Q: What does hybrid DFT (HSE06) give for tungsten incorporated on the aluminum sublattice in wurtzite AlN?
A: The distance from the W atom to its nearest neighbour, N (charge 0) is 1.96 Å, the displacement of the W atom from the lattice site (charge 0) is 0.38 Å, the distance from the W atom to its nearest neighbour, N (charge -1) is 2.05 Å, the displacement of the W atom from the lattice site (charge -1) is 0.52 Å, the distance from the W atom to its nearest neighbour, N (charge -2) is 2.11 Å and the displacement of the W atom from the lattice site (charge -2) is 0.25 Å.

Q: What does DFT (r2SCAN) give for tungsten incorporated on the scandium sublattice in monoclinic ScAl7N8 [Cm, #8] (ordered alloy) (remark: this charge state isn't settled)?
A: The distance from the W atom to its nearest neighbour, N (charge -1) is 2.04 Å, the displacement of the W atom from the lattice site (charge -1) is 0.50 Å, the distance from the W atom to its nearest neighbour, N (charge -2) is 2.10 Å and the displacement of the W atom from the lattice site (charge -2) is 0.35 Å.

Task: estimate the hybrid DFT (HSE06) result for tungsten in an interstitial position in monoclinic YAl3N4 [Cm, #8] (ordered alloy) (remark: the guest may have taken a host atom's site; this charge state isn't settled).
Answer: distance from the W atom to its nearest neighbour, N (charge +6) 1.83 Å and distance from the W atom to its nearest neighbour, N (charge +5) 1.86 Å

Q: What does DFT (r2SCAN) give for tungsten incorporated on the indium sublattice in monoclinic InAl7N8 [Cm, #8] (ordered alloy)?
A: The distance from the W atom to its nearest neighbour, N (charge 0) is 1.99 Å, the displacement of the W atom from the lattice site (charge 0) is 0.23 Å, the distance from the W atom to its nearest neighbour, N (charge -1) is 2.02 Å and the displacement of the W atom from the lattice site (charge -1) is 0.22 Å.